Calculations on Co substituting for Al at the coincidence interface of Al3Sc(111) with Ta-terminated WC-type TaN(0001) (one impurity atom per 0.87 nm², near-coincidence match of 1:4 surface cells, in-plane rotation 0°, misfit accommodated by straining TaN -1.6% and -1.6%) with RPBE (remark: not checked against measurements; an idealized interface, with no sites tried inside the TaN) yield a minimum segregation energy over all sites, relative to a substitutional site in bulk Al3Sc (negative if bound) of 0.44 eV.
With r2SCAN, we obtain for Si substituting for Sc at the coincidence interface of Al3Sc(111) with Si-terminated 3C-SiC(111) (substitutional at the Sc site under greatest compression, 1.16 nm² per solute, 4:13 supercell matching, rotation 13.9°, in-plane strain in SiC of 4.1% and 4.1%) (remark: not checked against measurements; an idealized interface, with no sites tried inside the SiC) an E_seg relative to a substitutional site in bulk Al3Sc (negative if bound) of -1.82 eV.
Calculations on an atom of copper replacing scandium at the coincidence interface joining the (111) face of Al3Sc to the (0001) face of titanium (interfacial solute density of one atom per 0.87 nm², 1:4 surface cells in coincidence at 0°, titanium layer strained by -1.6% and -1.6%) with PBEsol (remark: not checked against measurements; an idealized interface, with no sites tried inside the Ti) yield a minimum segregation energy over all sites, relative to a substitutional site in bulk Al3Sc (negative if bound) of -1.13 eV.
Calculations on substitutional Ni on Sc sites at the Al3Sc(111)/O-terminated α-quartz SiO2(0001) coincidence interface (one impurity atom per 0.87 nm², near-coincidence match of 3:4 surface cells, in-plane rotation 30°, misfit accommodated by straining SiO2 1.7% and 1.7%) with r2SCAN (remark: not checked against measurements; an idealized interface, with no sites tried inside the SiO2; the partner has distorted; a lower structure may exist; the solute relaxes over 1 Å off that site) yield a minimum segregation energy over all sites, relative to a substitutional site in bulk Al3Sc (negative if bound) of -1.27 eV.